Computed values

Compound & Method & Remark & Result \\
\hline
AlGaSb$_2$ (001) with a PtTe$_2$ overlayer & r2SCAN with HSE06 band edges & this method failed its lab check & electron barrier 0.44 eV; hole barrier 0.41 eV \\
CoAl (110) in contact with LiAlO$_2$ (100) & r2SCAN+rVV10 with HSE06 band edges & - & electron barrier 2.97 eV \\
I41md NbP(001) on R-3m MgCN2(01-12) & r2SCAN+rVV10 with HSE06 band edges & this method failed a lab check: a barrier's change between two metals on one substrate & electron barrier 3.12 eV; hole barrier 1.90 eV \\
Pd (001) in contact with LiAlO$_2$ (100) & r2SCAN+rVV10 with HSE06 band edges & - & electron barrier 3.43 eV \\
P-62m Pd2Si(10-10) on Fm-3m K2O(110) & r2SCAN+rVV10 with HSE06 band edges & this method failed a lab check: a barrier's change between two metals on one substrate & electron barrier 2.12 eV; hole barrier 1.10 eV \\
IrO$_2$ (101)/PbS (110) contact & r2SCAN+rVV10 with HSE06 band edges & this method failed a lab check: a barrier's change between two metals on one substrate & electron barrier 0.05 eV \\
VS$_2$/1L Bi$_2$Te$_3$ contact & r2SCAN+rVV10 with HSE06 band edges & this method failed a lab check: a barrier's change between two contacts, against spectra & electron barrier 0.10 eV; hole barrier 0.338 eV \\
CrB$_4$ (100)/BiInO$_3$ (100) contact & r2SCAN+rVV10 with HSE06 band edges & this method failed a lab check: a barrier's change between two metals on one substrate & electron barrier 0.76 eV \\
P63/mmc CuS(0001) on P-3m1 HfS2(0001) & r2SCAN+rVV10 with HSE06 band edges & this method failed a lab check: a barrier's change between two metals on one substrate & electron barrier 0.25 eV; hole barrier 1.60 eV \\
Nb$_2$Se$_3$ (10$\bar{1}$)/Bi$_{12}$SiO$_{20}$ (100) contact & r2SCAN+rVV10 with HSE06 band edges & this method failed a lab check: a barrier's change between two metals on one substrate & electron barrier 0.59 eV \\
Pr (0001)/SnS (100) contact & r2SCAN+rVV10 with HSE06 band edges & this method failed a lab check: a barrier's change between two metals on one substrate; 4f levels left out & electron barrier 0.07 eV \\
TaNi2Ga on Si(111) & r2SCAN with HSE06 band edges & this method failed its lab check & electron barrier 0.57 eV; hole barrier 0.55 eV \\
PtAl (111)/Pr$_2$O$_2$Se (0001) contact & r2SCAN+rVV10 with HSE06 band edges & this method failed a lab check: a barrier's change between two metals on one substrate; 4f levels left out & electron barrier 1.81 eV; hole barrier 1.19 eV \\
Pt on InGaAs2(001) & r2SCAN with HSE06 band edges & this method failed a lab check: a barrier's change between two contacts on one III–V crystal; this method failed a lab check: a barrier's change between two nitrides or other such compounds on Si or Ge & electron barrier -0.04 eV; hole barrier 0.56 eV \\
P63/mmc CuS(0001) on I4/mmm Bi2O2Se(101) & r2SCAN+rVV10 with HSE06 band edges & this method failed a lab check: a barrier's change between two metals on one substrate & electron barrier 0.55 eV; hole barrier 0.31 eV \\
Pt (001) in contact with LiTaO$_3$ (11$\bar{2}$0) & r2SCAN+rVV10 with HSE06 band edges & - & electron barrier 2.01 eV \\
Ga$_2$AsSb (001) with a PtSn$_2$ overlayer & r2SCAN with HSE06 band edges & this method failed its lab check & electron barrier 0.14 eV; hole barrier 0.27 eV \\
ZnO (000$\bar{1}$) with a PdSn$_4$ overlayer & r2SCAN with HSE06 band edges & this method failed its lab check & electron barrier -0.02 eV; hole barrier 2.52 eV \\
Sn (100) in contact with MgGa$_2$O$_4$ (001) & r2SCAN+rVV10 with HSE06 band edges & - & electron barrier 1.80 eV \\
TaN (10$\bar{1}$0) (P$\bar{6}$2m)/Bi$_2$GeO$_5$ (110) contact & r2SCAN+rVV10 with HSE06 band edges & this method failed a lab check: a barrier's change between two metals on one substrate & electron barrier 0.45 eV; hole barrier 2.99 eV \\
CdZnTe$_2$ (001) with a Hf$_2$Cu overlayer & r2SCAN with HSE06 band edges & this method failed its lab check & electron barrier 0.17 eV; hole barrier 1.30 eV \\
C2/c Cu6Sn5(001) on Fd-3m Bi2Sn2O7(110) & r2SCAN+rVV10 with HSE06 band edges & this method failed a lab check: a barrier's change between two metals on one substrate & electron barrier 0.33 eV \\
Y$_5$Ge$_3$ (0001)/GeSb$_2$Te$_4$ (0001) contact & r2SCAN+rVV10 with HSE06 band edges & this method failed a lab check: a barrier's change between two metals on one substrate & electron barrier 0.12 eV; hole barrier 0.00 eV \\
Ti$_5$Si$_3$ (10$\bar{1}$0)/Bi$_{12}$GeO$_{20}$ (110) contact & r2SCAN+rVV10 with HSE06 band edges & this method failed a lab check: a barrier's change between two metals on one substrate & electron barrier 1.03 eV \\